formula	space group	functional	volume [Å³ per atom]
MnPd8	I4/mmm	MACE-MPA-0 (machine-learned potential)	15.4